Compound, Space group, System, Method, Result, measured
K2O (potassium oxide), Pnma, -, DFT-r2SCAN, density 2.629 g/cm3; mean distance to the closest neighbouring atom 2.669 Å; lattice parameter along the a axis 6.829 Å; lattice constant b 4.293 Å; first-shell ⟨d⟩ at the K site 2.730 Å, "K2O (cubic, Fm-3m): density 2.32 g/cm³ (298 K)"
Al2SbAs, P-4m2, 3 + 3 superlattice, DFT-r2SCAN, density 3.998 g/cm3; mean distance to the closest neighbouring atom 2.557 Å; lattice parameter along the a axis 4.197 Å; c-axis lattice parameter 17.73 Å; average nearest-neighbor distance around As (CN = 4) 2.500 Å; average nearest-neighbor distance around Sb (CN = 4) 2.637 Å, -
Ag2BrICl2, P1, -, r2SCAN+D3(BJ), density 4.976 g/cm3; mean distance to the closest neighbouring atom 2.544 Å; lattice parameter along the a axis 7.335 Å; lattice constant b 7.510 Å; c-axis lattice parameter 7.752 Å; average nearest-neighbor distance around Cl (CN = 2) 2.504 Å, -
Ta4CuIrAl4, Amm2, -, DFT-r2SCAN, density 11.58 g/cm3; mean distance to the closest neighbouring atom 2.703 Å; lattice parameter along the a axis 4.021 Å; lattice constant b 4.026 Å; c-axis lattice parameter 19.26 Å; average distance from the Ir site to its 12 nearest neighbors 2.732 Å, -
Ti3Ir2Si3, P-62m, -, DFT-PBEsol, density 8.491 g/cm3; mean distance to the closest neighbouring atom 2.506 Å; lattice parameter along the a axis 6.947 Å; c-axis lattice parameter 2.865 Å; average distance from the Si site to its 10 nearest neighbors 2.698 Å, -
AgAuN4Te2, P-1, -, r2SCAN+D3(BJ), density 4.879 g/cm3; mean distance to the closest neighbouring atom 1.846 Å; lattice parameter along the a axis 4.034 Å; lattice constant b 6.307 Å; average nearest-neighbor distance around Au (CN = 2) 2.568 Å; average nearest-neighbor distance around Ag (CN = 2) 2.689 Å, -
ScLaAl2Si2, P-3m1, -, DFT-r2SCAN, density 3.988 g/cm3; mean distance to the closest neighbouring atom 2.647 Å; lattice parameter along the a axis 4.168 Å; c-axis lattice parameter 8.136 Å; average distance from the Sc site to its 12 nearest neighbors 3.017 Å, -
LaScSe2O2, Aea2, -, DFT-r2SCAN, density 5.518 g/cm3; mean distance to the closest neighbouring atom 2.178 Å; lattice parameter along the a axis 5.871 Å; lattice constant b 5.970 Å; c-axis lattice parameter 12.84 Å; average nearest-neighbor distance around Sc (CN = 4) 2.361 Å, -